Simulation summary

compound, space group, case, functional, remark, ionization potential (IP) [eV]
ScGeBiTe4, -, freestanding sheet, DFT (r2SCAN), doubtful, 6.02
cubic K2PtBr6, Fm-3m, "(111) surface, 5.8 Å film", PW91, -, 6.28
orthorhombic BaF2, Pnma, "(010) surface plane, 4.1 Å thick film", DFT-PBE, -, 7.51
monoclinic Ga2S3, -, "(010) surface plane, 6.4 Å thick film", DFT-PBEsol, -, 6.08
trigonal GaAlPSb, P3m1, "(11-20) surface plane, 12.3 Å thick film", hybrid DFT (HSE06), -, 5.11
trigonal In2CO, P3m1, "(11-20) surface plane, 3.7 Å thick film", DFT (r2SCAN), -, 5.26
monoclinic AlAsN2O, Cc, "(010) surface plane, 11.6 Å thick film", DFT-PBEsol, -, 6.40
cubic C, Fd-3m, "(110) surface plane, 3.8-Å-thick slab passivated with hydrogen", HSE06@PBE, -, 4.50